Calculated properties

gaseous VO2Cl (name: chlorodioxovanadium) was studied in binary-encounter-Bethe (BEB) theory on G0W0 levels//ωB97X-D3(BJ) (remark: not checked against measurements), where its total electron-impact ionization cross section at 100 eV equals 9.46 Å², its total electron-impact ionization cross section at 200 eV equals 7.99 Å², its total electron-impact ionization cross section at 500 eV equals 4.95 Å² and its total electron-impact ionization cross section at 1000 eV equals 3.07 Å².
Within binary-encounter-Bethe (BEB) theory on G0W0 levels//ωB97X-D3(BJ), gaseous SiHClBrI (name: bromochloroiodosilane) (remark: not checked against measurements) is found to have a total electron-impact ionization cross section at 100 eV of 14.9 Å², a total electron-impact ionization cross section at 200 eV of 11.0 Å², a total electron-impact ionization cross section at 500 eV of 6.12 Å² and a total electron-impact ionization cross section at 1000 eV of 3.62 Å².
gaseous PCl2Br (name: bromodichlorophosphine) was studied in binary-encounter-Bethe (BEB) theory on G0W0 levels//ωB97X-D3(BJ) (remark: not checked against measurements), where its total electron-impact ionization cross section at 100 eV equals 13.5 Å², its total electron-impact ionization cross section at 200 eV equals 10.2 Å², its total electron-impact ionization cross section at 500 eV equals 5.72 Å² and its total electron-impact ionization cross section at 1000 eV equals 3.40 Å².